{"formula": "monoclinic ZrO2", "sg": "P21/c", "case": "Re on Zr's site", "xc": "DD-RSH-CAM", "shortest Re–O bond length, q = +3 [Å]": 1.76, "magnitude of the Re displacement from its lattice site for defect charge +3 [Å]": 0.06, "shortest Re–O bond length, q = +2 [Å]": 1.83, "magnitude of the Re displacement from its lattice site for defect charge +2 [Å]": 0.05, "shortest Re–O bond length, q = +1 [Å]": 1.94, "magnitude of the Re displacement from its lattice site for defect charge +1 [Å]": 0.04}
{"formula": "Re on Mo's site beside O on S's site in free-standing monolayer 2H-MoS2", "xc": "HSE06 hybrid DFT", "remark": "such sites, shapes and spins missed their lab check", "nearest-neighbor Re–O distance in charge state 0 [Å]": 2.03, "Bader net charge on rhenium in charge state 0 [e]": 1.22, "nearest-neighbor O–Re distance in charge state 0 [Å]": 2.03, "Bader net charge on oxygen in charge state 0 [e]": -1.06, "nearest-neighbor Re–O distance in charge state -1 [Å]": 2.03, "Bader net charge on rhenium in charge state -1 [e]": 1.24}
{"formula": "ZnInGaO4", "sg": "R3m", "case": "Re on Ga's site", "xc": "r2SCAN meta-GGA", "shortest Re–O bond length, q = +1 [Å]": 1.93, "magnitude of the Re displacement from its lattice site for defect charge +1 [Å]": 0.18, "shortest Re–O bond length, q = 0 [Å]": 2.00, "magnitude of the Re displacement from its lattice site for defect charge 0 [Å]": 0.27}
{"formula": "hexagonal La2O3", "sg": "P-3m1", "case": "Re on La's site", "xc": "DD-RSH-CAM", "shortest Re–O bond length, q = 0 [Å]": 1.91, "magnitude of the Re displacement from its lattice site for defect charge 0 [Å]": 1.04, "shortest Re–O bond length, q = -1 [Å]": 2.00, "magnitude of the Re displacement from its lattice site for defect charge -1 [Å]": 1.07, "shortest Re–O bond length, q = -4 [Å]": 2.01, "magnitude of the Re displacement from its lattice site for defect charge -4 [Å]": 0.97}
{"formula": "anatase (TiO₂)", "case": "rhenium on the titanium site (Re_Ti)", "xc": "DD-RSH-CAM", "shortest Re–O bond length, q = +3 [Å]": 1.82, "magnitude of the Re displacement from its lattice site for defect charge +3 [Å]": 0.00, "shortest Re–O bond length, q = +2 [Å]": 1.81, "magnitude of the Re displacement from its lattice site for defect charge +2 [Å]": 0.08, "shortest Re–O bond length, q = +1 [Å]": 1.84, "magnitude of the Re displacement from its lattice site for defect charge +1 [Å]": 0.09}